{"formula": "rhombohedral Pb3Si", "sg": "R3m, #160", "xc": "DFT (LDA)", "density of states N(E) averaged over approximately E_F ± 0.2 eV [states/eV per atom]": 0.262, "average electron speed at the Fermi level [10⁵ m/s]": 6.113, "shear modulus (VRH average) [GPa]": 17.83, "VRH Young's modulus [GPa]": 46.90, "elastic stiffness constant C11 [GPa]": 66.77, "elastic stiffness constant C12 [GPa]": 29.96}